Simulation summary

When BiGaSn (I4mm, no. 107) (+1% biaxial strain in the (100) plane) is calculated with DFT-PBEsol, the volume is 25.1 Å³ per atom.

We ran hybrid DFT (HSE06) on CsBiSSe (R3m) (+0.8% biaxial strain in the (0001) plane) and found that its volume is 32.6 Å³ per atom.